Simulation summary

compound & symmetry & system & theory & remark & substitution energy E_sub [eV] \\
\hline
monoclinic LaNiAl & P21/c & Al-site Cd (CdAl), on 1 of 8 sublattice sites & MS-B86bl & doubtful: it includes the strain energy of another functional's geometry & 0.77 \\
tetragonal PdCuZn2 & P4/mmm & Pd-site Ag (AgPd), on 1 of 8 sublattice sites & HSE06 & - & 1.62 \\